Task: estimate the r²SCAN result for tetragonal K2TeO4 (I4/mmm).
Answer: θD^el 428.5 K

Task: estimate the PET-MAD-S 1.6 (machine-learned potential) result for rock-salt ZnPo.
Answer: θD^el 222.2 K

Task: estimate the PBEsol result for TaVGe (Imma).
Answer: θD^el 383.8 K

Q: What does PBEsol give for tetragonal HfZnGa2 (P4/mmm)?
A: The θD^el is 347.0 K.

Task: estimate the PBEsol result for tetragonal Sr2CoH5 (I4mm).
Answer: θD^el 392.6 K

Q: What does GFN1-xTB (tight binding) give for orthorhombic ordered InP0.875As0.125 (Fmm2)?
A: The θD^el is 252.4 K.

Q: What does SevenNet-0 (machine-learned potential) give for monoclinic Ga3Al2N2P3 (Cm)?
A: The θD^el is 388.4 K.

Q: What does PBEsol give for orthorhombic YSbS (Pmmn) (same cell size and shape as YAsS)?
A: The θD^el is 390.1 K.

Q: What does PBEsol give for W2Ru5Al (Amm2)?
A: The θD^el is 392.6 K.

Task: estimate the r²SCAN result for gamma-MoC (P-6m2).
Answer: θD^el 814.0 K
In experiments on MoC (phase not stated), the Debye temperature is 620 K.

Task: estimate the HSEsol result for Pd2AgSn (P4/mmm) (on the lattice of Pd2CuSn).
Answer: θD^el 317.5 K

Q: What does PBEsol give for monoclinic ScC2 (C2/m)?
A: The θD^el is 646.3 K.